1. NiTeO4 in Imma, no. 74: DFT-r2SCAN (remark: not the ground state) net moment 0.33 μB per atom
2. CsMnBiCl6 in P312: DFT-HSE06 net moment 0.56 μB per atom
3. TiMnPd6Zn8 in I4/mmm, no. 139: DFT-PBEsol (remark: doubtful) net moment 0.15 μB per atom
4. MoMn2Al in P4/mmm: vdW-DF-C09 net moment 0.13 μB per atom
5. Sc3Mn2PdGe3 in Amm2, no. 38: DFT-HSE06 (remark: not the ground state) net moment 0.89 μB per atom
6. Zr2CrZn in P4/mmm, (110) surface, 6.9 Å film: r²SCAN+rVV10 net moment 0.48 μB per atom
7. LaCrAs2, (11-20) slab, thickness ≈ 8 Å, indices referred to the ordered cell: DFT-PBEsol net moment 0.72 μB per atom
8. Co3AuSn2, (10-10) slab, ca. 11 Å thick, in the ordered crystal's own setting, outermost Sn sites occupied by Si: DFT-HSE06 net moment 0.82 μB per atom